Simulation summary

bare Ru(0001), surface Ru atom (bonded to 9 Ru, and to O of the adsorbate; 0.1 Å above the adsorbate-free surface's top heavy atom; one of 3 alike) beside intact adsorbed Hf(OiPr)4, coverage 0.63 per nm²
functional: r²SCAN on r²SCAN+rVV10 geometries
ground-state q_Bader(Ru): 0.15 e
Q_Bader of Ru (final state, incl. core-hole charge): -0.14 e
max–min spread in initial-state Ru 3d5/2 chemical shifts among like atoms: 0.06 eV

Ge(100)-p(2×2) (clean, buckled dimers), Ru atom (bonded to 9 C, and to Ge of the surface) of intact adsorbed RuCp2, surface concentration Γ = 0.78 nm⁻²
functional: r²SCAN on r²SCAN+rVV10 geometries
remark: partly dissociated, with a bond stretched by over 18%
ground-state q_Bader(Ru): 0.50 e
Q_Bader of Ru (final state, incl. core-hole charge): 0.21 e
number of electrons gained by the adsorbate on core-hole formation from Bader analysis, which overestimates the charge transfer: 0.46